Computed values

Formula	System	Theory	Remark	IR intensity per cell from the dynamic dipole normal to the surface [km/mol]
α-cristobalite SiO₂(101) surface with 4.9 single silanol groups per nm²	band of the O-H stretch of OH bonded to Hf (one mode per cell) at the reacting site after the step Hf-O-H* + ZnEt2 → Hf-O-ZnEt* + C2H6 (earlier: HfCl4 binds at O-H and loses Cl as HCl, then H2O replaces the grafted group's Cl with OH, releasing HCl (three times)), cell area 1.6 nm²	PBEsol	not checked against measurements; another conformer than in r2SCAN+rVV10; the product may have lower forms	3.0